Computed values

| Formula | Symmetry | Case | Method | Remark | Defect formation enthalpy ΔH_f [eV] |
|---|---|---|---|---|---|
| W₄S₅Se₃ | P3m1 | neutral native tungsten interstitial (Wᵢ), 36-atom cell, from the pure elements | vdW-DF-cx | doubtful: it includes the strain energy of another functional's geometry | 3.5 |
| Ge₂SbGaTe₅ | P3m1 | neutral antimony monovacancy (V_Sb), 36-atom cell, from the pure elements | SevenNet-0 (machine-learned potential) | doubtful: it includes the strain energy of another functional's geometry | 0.8 |
| Sn₂GeSiO₈ | Cmmm | neutral tin monovacancy (V_Sn), 24-atom cell, from the pure elements | MACE-MPA-0 (machine-learned potential) | - | 9.1 |
| MgCd₃Se₄ | R3̄m | neutral selenium monovacancy (V_Se) (next to 6 Cd), 32-atom cell, from the pure elements | DFT-PBEsol | - | 2.0 |
| NiAl (nickel monoaluminide) | R3̄m | neutral aluminum monovacancy (V_Al), 32-atom cell, Ni-rich | MACE-MPA-0 (machine-learned potential) | - | 0.8 |
| 3R-RhCuO₂ | - | neutral copper monovacancy (V_Cu), under +3% of biaxial strain in the (0001) plane, 28-atom cell, from the pure elements | SevenNet-0 (machine-learned potential) | - | 0.4 |
| ZnHgSSe | R3m | neutral sulfur monovacancy (V_S), 28-atom cell, from the pure elements | SevenNet-0 (machine-learned potential) | - | 1.2 |
| monoclinic digallium trisulfide | - | neutral lithium at an interstitial site (Liᵢ), 30-atom cell, Ga-rich | PW91 | doubtful: it includes the strain energy of another functional's geometry | -0.8 |
| A15 Mo3Ge | Pm-3n | neutral Mo vacancy, 32-atom cell, Mo-rich | DFT (LDA) | - | 2.0 |
| RuO2 | P42/mnm | neutral O vacancy, 24-atom cell, Ru-rich | PET-OMAD-S (machine-learned potential) | - | 2.1 |
| ZrSi₂ (zirconium disilicide) | Cmcm | neutral silicon monovacancy (V_Si) (next to 4 Si and 4 Zr), 54-atom cell, Si-rich | DFT-PBEsol | - | 1.7 |
| Al₃Ga₃P₄As₂ | Pmm2 | neutral hydrogen at an interstitial site (Hᵢ), 24-atom cell, from the pure elements | PET-MAD-S 1.6 (machine-learned potential) | - | 1.4 |
| FeSi-type RuGe | - | neutral ruthenium monovacancy (V_Ru), 32-atom cell, Ge-rich | MACE-MPA-0 (machine-learned potential) | - | 0.3 |
| CaFCl | P63/mmc | neutral H interstitial, 24-atom cell, from the pure elements | RPBE | doubtful: it includes the strain energy of another functional's geometry | 2.8 |
| MnCl2 | Ccce | neutral Mn vacancy, 24-atom cell, Mn-rich | PBE+D3(BJ) | doubtful | 3.1 |
| 2H-molybdenum(IV) selenide | P6₃/mmc | neutral native molybdenum interstitial (Moᵢ), 24-atom cell, Se-rich | LAK | doubtful: it includes the strain energy of another functional's geometry | 5.6 |